First-principles data

Calculations on the reaction Si-H + CH3OH → Si-OCH3 + H2 of one molecule with one Si-H bond in amorphous Si36N22C28H54 (SiCN:H, [H] = 39 at.%) (at one 1.49 Å bond picked as typical, with the attacked Si bonded to 2 H and 2 C, and the leaving H to 1 Si, in the product) with r2SCAN+rVV10 (remark: the glass is a bond-switching model) yield an attacked-Si Bader charge of 2.88 e and a Bader charge on the O atom of the molecule of -1.41 e.

Calculations on the reaction Si-H + HCl → Si-Cl + H2 of one molecule with one Si-H bond in Si40C44H60 model of a-SiC:H at 42 at% H (at one 1.48 Å bond picked as typical, with the attacked Si bonded to H at 1.48, C at 1.92, C at 1.93 and C at 2.03 Å, and the leaving H to 1 Si, before the molecule comes) with r2SCAN+rVV10 (remark: the glass is a bond-switching model) yield an attacked-Si Bader charge of 2.59 e and a Bader charge of the leaving hydrogen of -0.66 e.

Calculations on the reaction Si-F + HCl → Si-Cl + HF of one molecule with one Si-F bond in Si36F8O68 model of FSG (SiOF) containing 7 atom % F (at one 1.58 Å bond picked as typical, with the attacked Si bonded to F at 1.58, O at 1.60, O at 1.60 and O at 1.63 Å, and the leaving F to 1 Si, at the transition state) with r2SCAN+rVV10 (remark: the glass is a bond-switching model) yield an attacked-Si Bader charge of 3.22 e, a Bader charge of the leaving fluorine of -0.78 e, a Bader charge on the Cl atom of the molecule of -0.57 e and a Bader charge on the transferred H atom of 0.58 e.

Calculations on the reaction Si-O + H2O → Si-OH + H-O of one molecule with one Si-O bond in amorphous Si2N2O (at one 1.63 Å bond picked for a low transition state, with the attacked Si bonded to 3 O and 1 N, and the leaving O to 2 Si at an angle of 122° to the bond, with the molecule beside it, before it reacts) with r2SCAN+rVV10 (remark: a learned potential made the glass) yield an attacked-Si Bader charge of 3.22 e, a Bader charge of the leaving oxygen of -1.62 e, a Bader charge on the O atom of the molecule of -1.36 e and a Bader charge on the transferred H atom of 0.67 e.

With r2SCAN+rVV10, we obtain for the reaction Si-C + NH3 → Si-NH2 + H-C of one molecule with one Si-C bond in a-SiBCN containing 8 at.% H (Si28B24N54C8H10 cell) (at one 1.93 Å bond picked for a low transition state, with the attacked Si bonded to 3 N and 1 C, and the leaving C to 2 B and 2 Si at angles of 95°, 112° and 129° to the bond, with the molecule beside it, before it reacts) (remark: the glass is a bond-switching model) an attacked-Si Bader charge of 2.96 e, a Bader charge of the leaving carbon of -2.48 e, a Bader charge on the N atom of the molecule of -1.44 e and a Bader charge on the transferred H atom of 0.44 e.

Calculations on the reaction Si-O + NH3 → Si-NH2 + H-O of one molecule with one Si-O bond in a-MgSiO3 (at one 1.56 Å bond picked for a low transition state and for a low product, with the attacked Si bonded to 4 O, and the leaving O to 1 Si and 1 Mg at an angle of 135° to the bond, with the molecule beside it, before it reacts) with r2SCAN+rVV10 (remark: a learned potential made the glass; other bonds change too) yield an attacked-Si Bader charge of 3.21 e, a Bader charge of the leaving oxygen of -1.60 e, a Bader charge on the N atom of the molecule of -1.32 e and a Bader charge on the transferred H atom of 0.47 e.

Calculations on the reaction Si-O + HCl → Si-Cl + H-O of one molecule with one Si-O bond in amorphous SiO2 with one OH group to six Si (modelled as Si36O75H6) (at one 1.64 Å bond picked for a low transition state, with the attacked Si bonded to 4 O, and the leaving O to 2 Si at an angle of 125° to the bond, at the transition state) with r2SCAN+rVV10 (remark: the glass is a bond-switching model; the highest of 2 saddles; a higher saddle may lie on the way) yield an attacked-Si Bader charge of 3.23 e, a Bader charge of the leaving oxygen of -1.56 e, a Bader charge on the Cl atom of the molecule of -0.72 e and a Bader charge on the transferred H atom of 0.67 e.

With r2SCAN+rVV10, we obtain for the reaction Si-O + H2O → Si-OH + H-O of one molecule with one Si-O bond in a-SiOCN containing 11 at.% H (Si40O40N18C10H14 cell) (at one 1.66 Å bond picked as typical, with the attacked Si bonded to 2 O, 1 N and 1 C, and the leaving O to 2 Si at an angle of 120° to the bond, with the molecule beside it, before it reacts) (remark: the glass is a bond-switching model) an attacked-Si Bader charge of 3.07 e, a Bader charge of the leaving oxygen of -1.63 e, a Bader charge on the O atom of the molecule of -1.27 e and a Bader charge on the transferred H atom of 0.61 e.

With r2SCAN+rVV10, we obtain for the reaction Si-CH3 + HF → Si-F + CH4 of one molecule with one Si-CH3 bond in organosilica glass (SiCOH) with Si:CH3 = 3:2 (model composition Si27C18O45H54) (at one 1.83 Å bond picked as typical, with the attacked Si bonded to 3 O and 1 C, and the leaving C to 3 H and 1 Si at angles of 110°, 110° and 113° to the bond, in the product) (remark: the glass is a bond-switching model) an attacked-Si Bader charge of 3.27 e and a Bader charge on the F atom of the molecule of -0.85 e.

With r2SCAN+rVV10, we obtain for the reaction Si-O + H2O → Si-OH + H-O of one molecule with one Si-O bond in amorphous SiO2 of low density (at one 1.63 Å bond picked as typical, with the attacked Si bonded to 4 O, and the leaving O to 2 Si at an angle of 127° to the bond, at the transition state) (remark: the glass is a bond-switching model) an attacked-Si Bader charge of 3.26 e, a Bader charge of the leaving oxygen of -1.54 e, a Bader charge on the O atom of the molecule of -1.42 e and a Bader charge on the transferred H atom of 0.68 e.

Calculations on the reaction Si-H + H2 → Si-H + H2 of one molecule with one Si-H bond in amorphous SiN:H containing 20 at.% hydrogen (modeled as Si44N62H26) (at one 1.48 Å bond picked as typical, with the attacked Si bonded to 1 H and 3 N, and the leaving H to 1 Si, with the molecule beside it, before it reacts) with r2SCAN+rVV10 (remark: the glass is a bond-switching model) yield an attacked-Si Bader charge of 2.99 e, a Bader charge of the leaving hydrogen of -0.67 e, a Bader charge on the attacking H atom of the molecule of 0.03 e and a Bader charge on the transferred H atom of -0.05 e.

With r2SCAN+rVV10, we obtain for the reaction Si-C + HF → Si-F + H-C of one molecule with one Si-C bond in H-free amorphous silicon oxycarbide with 9 at.% C (Si42C10O64 model) (at one 2.05 Å bond picked for a low transition state, with the attacked Si bonded to 2 O and 2 C, and the leaving C to 4 Si at angles of 100°, 101° and 113° to the bond, at the transition state) (remark: the glass is a bond-switching model) an attacked-Si Bader charge of 2.89 e, a Bader charge of the leaving carbon of -2.55 e, a Bader charge on the F atom of the molecule of -0.80 e and a Bader charge on the transferred H atom of 0.68 e.

Calculations on the reaction Si-Si + H2 → Si-H + H-Si of one molecule with one Si-Si bond in hydrogenated a-Si containing 10 atomic percent hydrogen (represented by H12Si108) (at one 2.34 Å bond picked for a low transition state, with the attacked Si bonded to 4 Si, and the leaving Si to 4 Si at angles of 93°, 104° and 139° to the bond, at the transition state) with r2SCAN+rVV10 (remark: a learned potential made the glass; other bonds change too; the highest of 3 saddles) yield an attacked-Si Bader charge of -0.03 e, a Bader charge of the leaving silicon of 0.39 e, a Bader charge on the attacking H atom of the molecule of -0.28 e and a Bader charge on the transferred H atom of -0.22 e.

With r2SCAN+rVV10, we obtain for the reaction Si-O + H2 → Si-H + H-O of one molecule with one Si-O bond in low-k organosilicate glass (SiCOH) with a 1:3 CH3:Si ratio (Si30C10O55H30 supercell) (at one 1.61 Å bond picked as typical, with the attacked Si bonded to 4 O, and the leaving O to 2 Si at an angle of 142° to the bond, in the product) (remark: the glass is a bond-switching model) an attacked-Si Bader charge of 3.12 e, a Bader charge of the leaving oxygen of -1.45 e, a Bader charge on the attacking H atom of the molecule of -0.65 e and a Bader charge on the transferred H atom of 0.63 e.

Calculations on the reaction Si-N + HF → Si-F + H-N of one molecule with one Si-N bond in a-Si3N4 (at one 1.74 Å bond picked as typical, with the attacked Si bonded to 4 N, and the leaving N to 3 Si at angles of 109° and 130° to the bond, in the product) with r2SCAN+rVV10 (remark: a learned potential made the glass; the molecule splits at another bond first; the attacked bond doesn't fully break) yield an attacked-Si Bader charge of 3.13 e, a Bader charge of the leaving nitrogen of -2.00 e, a Bader charge on the F atom of the molecule of -0.88 e and a Bader charge on the transferred H atom of 0.44 e.

Calculations on the reaction Si-O + HF → Si-F + H-O of one molecule with one Si-O bond in amorphous organosilicate dielectric (SiCOH) containing one -CH3 group per silicon atom (simulated as Si22C22O33H66) (at one 1.63 Å bond picked for a low transition state, with the attacked Si bonded to 3 O and 1 C, and the leaving O to 2 Si at an angle of 132° to the bond, before the molecule comes) with r2SCAN+rVV10 (remark: the glass is a bond-switching model) yield an attacked-Si Bader charge of 3.16 e and a Bader charge of the leaving oxygen of -1.64 e.

With r2SCAN+rVV10, we obtain for the reaction Si-O + NH3 → Si-NH2 + H-O of one molecule with one Si-O bond in phosphorus-doped oxide (PSG) with 1 P per 8 Si (Si32P4O74 cell) (at one 1.63 Å bond picked for a low transition state and for a low product, with the attacked Si bonded to 4 O, and the leaving O to 1 P and 1 Si at an angle of 155° to the bond, at the transition state) (remark: the glass is a bond-switching model; a higher saddle may lie on the way) an attacked-Si Bader charge of 3.23 e, a Bader charge of the leaving oxygen of -1.45 e, a Bader charge on the N atom of the molecule of -1.64 e and a Bader charge on the transferred H atom of 0.65 e.

Calculations on the reaction Si-O + H2 → Si-H + H-O of one molecule with one Si-O bond in hybrid organosilica glass (SiCOH) with CH2 substituted for one in four bridging oxygens (simulation cell Si32C16O48H32) (at one 1.62 Å bond picked as typical, with the attacked Si bonded to 3 O and 1 C, and the leaving O to 2 Si at an angle of 138° to the bond, at the transition state) with r2SCAN+rVV10 (remark: the glass is a bond-switching model) yield an attacked-Si Bader charge of 3.08 e, a Bader charge of the leaving oxygen of -1.55 e, a Bader charge on the attacking H atom of the molecule of -0.60 e and a Bader charge on the transferred H atom of 0.54 e.

With r2SCAN+rVV10, we obtain for the reaction Si-H + HF → Si-F + H2 of one molecule with one Si-H bond in amorphous Si46N32C26H28 (SiCN:H, [H] = 21 at.%) (at one 1.49 Å bond picked as typical, with the attacked Si bonded to H at 1.49, N at 1.80, C at 1.88 and C at 1.96 Å, and the leaving H to 1 Si, with the molecule beside it, before it reacts) (remark: the glass is a bond-switching model) an attacked-Si Bader charge of 2.76 e, a Bader charge of the leaving hydrogen of -0.64 e, a Bader charge on the F atom of the molecule of -0.80 e and a Bader charge on the transferred H atom of 0.66 e.

Calculations on the reaction Si-O + H2O → Si-OH + H-O of one molecule with one Si-O bond in amorphous Y2Si2O7 (at one 1.57 Å bond picked for a low transition state, with the attacked Si bonded to 4 O, and the leaving O to 1 Si and 1 Y at an angle of 139° to the bond, before the molecule comes) with r2SCAN+rVV10 (remark: a learned potential made the glass) yield an attacked-Si Bader charge of 3.22 e and a Bader charge of the leaving oxygen of -1.56 e.

Calculations on the reaction Si-O + H2O → Si-OH + H-O of one molecule with one Si-O bond in a-Si4O5N2 (at one 1.62 Å bond picked as typical, with the attacked Si bonded to 4 O, and the leaving O to 2 Si at an angle of 128° to the bond, with the molecule beside it, before it reacts) with r2SCAN+rVV10 (remark: a learned potential made the glass) yield an attacked-Si Bader charge of 3.26 e, a Bader charge of the leaving oxygen of -1.62 e, a Bader charge on the O atom of the molecule of -1.30 e and a Bader charge on the transferred H atom of 0.65 e.